First-principles data

When Rb4S4SeTe (Cm, monoclinic) is calculated with WC (remark: doubtful: it includes the strain energy of another functional's geometry), the enthalpy of formation is -0.81 eV per atom.
We ran rev-vdW-DF2 on PtSiTi (P-62m, hexagonal) and found that its enthalpy of formation is -0.95 eV per atom.
When BrF2IO2Pb4 (Cmm2, orthorhombic) is calculated with MS1, the enthalpy of formation is -1.43 eV per atom.
We ran r2SCAN+rVV10 on Ge2SbScSe5 (Cm, monoclinic) and found that its enthalpy of formation is -0.67 eV per atom.